Calculated properties

Task: estimate the r2SCAN+rVV10//rev-vdW-DF2 result for the reaction Ru(acac)3* + O* → Ru(CH3C(O)CHC(CH2)O)(acac)2* + OH* on Ru(10-15) precovered with 5.9 O per nm² (1.69 nm² cell, acac: acetylacetonate) (remark: the same calculation in rev-vdW-DF2 missed its lab check on clean surfaces' barriers; the layer rearranges into a higher form than its reference, and a lower one may exist; the search may have missed a lower arrangement of the layer).
Answer: Ea relative to separately adsorbed reactants 1.09 eV

Task: estimate the r2SCAN+rVV10 result for a parallel bilayer of H-WTe2 on SnS2 in AbC BcB stacking (sites lettered from the bottom, anions in capitals, strained to a common lattice) (remark: not checked against measurements; rough, as the gap is nearly or fully closed).
Answer: calculated VBM–CBM gap 0.0 eV

Task: estimate the HSE06 on r2SCAN geometries result for an O atom (bonded to 1 In and 3 Zn; 2.17 Å from the defect) at an O vacancy holding two H (charge +2; as one H on metal and a hydroxyl; the missing O was bonded to 1 In and 3 Zn; nearest metals In at 1.9 Å, Zn at 2.2 Å, Zn at 2.2 Å, Zn at 2.3 Å and In at 3.3 Å) in amorphous In-Zn oxide (In:Zn = 1:3) (remark: such values missed their lab check; a learned potential made the glass).
Answer: ¹⁷O quadrupole coupling C_Q (eQV_zz/h) -2.09 MHz

Q: What does HSE06 on r2SCAN geometries give for an O atom (bonded to 3 In and 1 Ga; 3.65 Å from the defect) at an O vacancy holding one H (charge +1; as H on metal; the missing O was bonded to 4 In; nearest metals In at 2.0 Å, In at 2.3 Å, In at 2.4 Å, In at 2.5 Å and In at 3.3 Å) in amorphous In-Ga-O with In:Ga = 2:1 (remark: such values missed their lab check; a learned potential made the glass; includes a lasting rearrangement of the glass)?
A: The ¹⁷O quadrupole coupling C_Q (eQV_zz/h) is -2.59 MHz.

Task: estimate the r2SCAN on HSE06 geometries result for a vacancy–Hf defect pair (V_{Al}–Hf_{Al}) in Al1 N1 (-1 charge state, S = 1/2, symmetry close to C1).
Answer: summed spin population Σρ(Al) 0.01 electrons, summed spin population Σρ(Hf) 0.00 electrons and summed spin population Σρ(N) 0.99 electrons

Q: What does r2SCAN give for IrSi (Pnma) (MnP-type structure, axes b < a < c, in tension along [010], other stresses relaxed)?
A: The E_strain at tensile strain ε = 1% is 0.4 meV atom⁻¹, the E_strain at tensile strain ε = 2.5% is 1.9 meV atom⁻¹, the E_strain at tensile strain ε = 5% is 5.9 meV atom⁻¹, the E_strain at tensile strain ε = 7.5% is 12.7 meV atom⁻¹, the E_strain at tensile strain ε = 10% is 23.8 meV atom⁻¹ and the E_strain at tensile strain ε = 12.5% is 39.7 meV atom⁻¹.

Q: What does B3LYP-D4/C-PCM give for the first transition state in the aqueous cleavage of the Sn-N bond of Sn(OH)3-NHSn(OH)3 (a cluster model of the oxidised surface of a nitride of Sn) by H2O2 (keeping its O-O bond) (3 further explicit waters, etchant at 1 mol/L, a path on which the metal first binds the new group; at this point: Sn-O forms and H transfer)?
A: The r(Sn–N_leaving) is 2.124 Å, the absolute value of the imaginary frequency is 113 cm-1, the forming Sn–O bond distance is 2.887 Å and the bond angle between the attacking and departing groups is 82 deg.

Q: What does PBEsol give for polar Pca2₁ ZrO2 with cation-site fractions of 6.25% Zn and 6.25% Mo (fully relaxed (zero stress), one Zr28Zn2Mo2O64 SQS realization, single ferroelectric domain, Voigt axes 1 ∥ long lattice vector and 3 ∥ P counted from fluorite) (remark: not checked against measurements)?
A: The e33 is -1.77 C/m², the e31 is -2.50 C/m², the e32 is -2.12 C/m², the e15 is -0.32 C/m² and the e24 is 0.85 C/m².

Q: What does r2SCAN give for H_i point defect near the interface of a-La2O3 on a-HfO2 (site 5.3 Å deep on the a-La2O3 side of interface 2, coordination 1 La + 1 O for q = +1, 3 La for q = -1, EF at the a-La2O3 VBM, chemical potential from molecular H2) (remark: one site in one model; includes a wider rearrangement of the stack; the H stays a proton, with its electrons on the stack's own atoms; not checked against measurements)?
A: The formation energy, charge state 0 is 1.17 eV.

Q: What does a mean-field microkinetic model on RPBE//rev-vdW-DF2 (worse than guessing on published processes) give for thermal ALD of Rh on Rh(111) from Rh(EtCp)(CO)2, then NH3 (doses: 10 Pa for 2 s then 100 Pa for 10 s, with 5 s purges) (remark: this model missed its lab check; the model has no sink for the precursor's carbon, so any that stays limits growth; unlimited, CVD-like growth from an endless supply of gas, with solid C favoured)?
A: The net per-cycle Rh growth at 400 °C is 110 atoms/nm².

Task: estimate the LAK on r2SCAN geometries result for an O atom (bonded to 1 In and 2 Ga; 3.82 Å from the defect) at interstitial H (charge -1; as H on metal; nearest metals Ga at 1.6 Å, In at 2.0 Å, In at 3.3 Å, Ga at 3.4 Å and Ga at 3.5 Å) in amorphous In-Ga-O with In:Ga = 1:5 (remark: such values missed their lab check; a learned potential made the glass; usually not the lowest form at this charge).
Answer: ¹⁷O quadrupole coupling C_Q (eQV_zz/h) 4.37 MHz

Task: estimate the PW6B95-D3(BJ)//ωB97X-D3(BJ) result for the gas-phase ligand exchange Mo(CH2CHCH2)4 + Al(CH3)3 → Mo(CH2CHCH2)3(CH3) + Al(CH2CHCH2)(CH3)2 (remark: not checked against measurements; the saddle lies below the separated products; part of the path wasn't followed, so the barrier may be higher).
Answer: enthalpy of the singlet transition state relative to the separated reactants at 298 K 73.1 kJ mol⁻¹

Task: estimate the LAK on r2SCAN geometries result for a Zn atom (bonded to 4 O; 3.19 Å from the defect) at interstitial H (charge -1; as a hydroxyl; nearest metals Ga at 2.5 Å, Ga at 2.5 Å, Ga at 2.6 Å, Ga at 3.0 Å and Ga at 3.1 Å) in amorphous Ga-Zn-O with Ga:Zn = 2:1 (remark: such values missed their lab check; a learned potential made the glass; metals trap two of the electrons; includes a lasting rearrangement of the glass).
Answer: ⁶⁷Zn quadrupolar coupling constant C_Q 16.2 MHz

Task: estimate the HSE06 on r2SCAN geometries result for Si (Fd-3m) with Ti on 3.12% of the Si sites (1.5×10²¹ cm⁻³) (periodic array of neutral dopants, at the undoped r2SCAN lattice, no spin-orbit coupling) (remark: not checked against measurements).
Answer: mean energy of the second-lowest Ti d level in the conduction band relative to the VBM 2.03 eV, lower edge of the second-lowest Ti d resonance in the conduction band relative to the valence band maximum 1.88 eV, highest energy of the second Ti d-like level from the bottom in the conduction band above the top of the valence band 2.16 eV, filling of the second-lowest Ti d level in the conduction band 0.0 % and Ti-projected weight of the second-lowest Ti d level within the conduction band 61 %

Task: estimate the r2SCAN result for an O atom (bonded to 3 In and 1 Ga; 3.26 Å from the defect) at an O vacancy (charge +2; the missing O was bonded to 4 In; nearest metals In at 2.0 Å, In at 2.2 Å, In at 2.3 Å, In at 2.3 Å and Ga at 3.4 Å) in amorphous In-Ga-Zn oxide (In:Ga:Zn = 10:1:1) (remark: not checked against measurements; a learned potential made the glass; without the cell's charged background, about 0.2 eV higher per unit of positive charge; with the core hole its sign may differ).
Answer: initial-state oxygen 1s core-electron binding energy minus its mean value in the film without defects -0.20 eV and ΔEB(O 1s, initial state) with respect to the same site in the defect-free cell -0.08 eV

Task: estimate the RPBE on rescaled r2SCAN geometries result for a freestanding 1.17-nm-thick (001)-oriented thin film of As1 Ta1 (I4_1md) (non-symmetric slab, 8 layers of atoms, tantalum-terminated upper face decorated with ordered oxygen adatoms (8.4 nm⁻²), at 300 K, current parallel to the less resistive <100> axis in the film plane) (remark: not checked against measurements).
Answer: ballistic electrical conductance per unit transverse length 4.61 G₀/nm, Sharvin conductance per unit cross section GSh/A 0.302 ×10¹⁵ S/m², ballistic conductance per area normalized to the bulk value 7.46 and conductivity relative to bulk at the same constant relaxation time 7.30

Task: estimate the B3LYP-D4/C-PCM result for the sixth intermediate in the aqueous cleavage of the Si-N bond of SiF2-NH in the ring SiF2NH(SiH2NH)2 (a cluster model of silicon nitride) by water (helped by H3PO4) (3 further explicit waters, etchant at 1 mol/L, associative path; at this point: adduct).
Answer: r(Si–N_leaving) 1.724 Å, Si–O distance to the incoming group 1.662 Å and ∠(new ligand–central atom–leaving group) 124 deg

Q: What does r2SCAN+rVV10 give for an adsorbed B monomer on clean NiSi(010) (Miller indices referred to the Pnma cell with shortest edge b) (remark: it lies within the top layers, so is no ordinary adatom; probably depends on the cell's size; the thin slab distorts; the surface is metastable, as it has a lower form)?
A: The shortest distance to an Si atom at the most stable adsorption site is 2.00 Å, the adatom height at the lowest-energy site, relative to the outermost atom of the clean surface is -0.29 Å, the Bader charge at the most stable site is -0.78 e and the magnitude of the adatom's Hirshfeld magnetic moment (spin only) at the lowest-energy site is 0.00 μ_B.

Q: What does RPBE//rev-vdW-DF2 give for MoP(PF3)2 bound to the (001) face of β-Mo2N terminated by both molybdenum and nitrogen (remark: the same calculation in rev-vdW-DF2 missed its lab check)?
A: The E_form using solid Mo and HF, PH3 and H2 gases as references is -4.10 eV.

Task: estimate the r2SCAN+rVV10 result for antipolar orthorhombic Pbca Hf0.5Zr0.5O2 (+3% biaxial strain relative to the polar phase's (011) plane, lowest-energy orientation for this phase, one Hf16Zr16O64 SQS cell).
Answer: V per cation 34.52 Å³ and σ∥ (mean in-plane stress, tensile positive) 12.5 GPa

Q: What does r2SCAN+rVV10//rev-vdW-DF2 give for the reaction cyclo[C(CH2CH3)CH2CH2CHCH]* → EtCpH* + H* on Al-terminated Ni2Al3(10-11) (EtCpH: 1-ethylcyclopentadiene) (remark: not checked against measurements)?
A: The ΔrE for separately adsorbed species is -0.03 eV.

Task: estimate the r2SCAN ΔSCF result for an O atom (of a hydroxyl; neighbours Zn at 1.91 Å (which has 3 O), Zn at 1.95 Å (4 O); H at 0.968 Å; 0.97 Å from the defect) at interstitial H (charge +1; as a hydroxyl; nearest metals Zn at 2.5 Å, Zn at 2.6 Å, Ga at 3.3 Å, Zn at 3.4 Å and In at 3.4 Å) in reduced-density amorphous InGaZnO4 (ρ = 5.24 g cm⁻³) (remark: a learned potential made the glass; includes a lasting rearrangement of the glass; without the cell's charged background, about 0.2 eV higher per unit of positive charge).
Answer: O 1s core-level binding energy shift relative to the O average in the defect-free film 1.03 eV

Q: What does DD-PBE0 on HSE06 geometries give for Fe substituting for Hf in Hf1 O4 Zr1 (Pc) (polar orthorhombic phase, alternating Hf/Zr (001) layers, charge state +1, S = 5/2, approximately C1 symmetry) (remark: a lower, rearranged state exists)?
A: The summed spin population Σρ(Fe) is 3.61 electrons, the summed spin population Σρ(Hf) is 0.00 electrons, the summed spin population Σρ(O) is 1.39 electrons and the summed spin population Σρ(Zr) is 0.01 electrons.

Task: estimate the r2SCAN result for a Ga atom (bonded to 4 O and 1 H; to 4 O without the defect; 2.04 Å from the defect) at an O vacancy with one H 2.8 Å away (charge -1; as H on metal; the missing O was bonded to 3 In; the metals nearest to the vacant site are In at 1.6 Å, In at 1.8 Å, In at 2.3 Å, In at 3.2 Å and Ga at 3.6 Å) in non-crystalline In–Ga–Zn oxide with [In]:[Ga]:[Zn] = 3:1:1 (remark: not checked against measurements; a learned potential made the glass; it may ionize in a larger cell; metals trap two of the electrons, and in HSE06 such forms are almost never as stable as charge +1; without the cell's charged background, about 0.2 eV higher per unit of positive charge; with the core hole its sign may differ).
Answer: initial-state gallium 1s core-electron binding energy minus its mean value in the film without defects -0.03 eV and ΔEB(Ga 1s, initial state) with respect to the same site in the defect-free cell -0.15 eV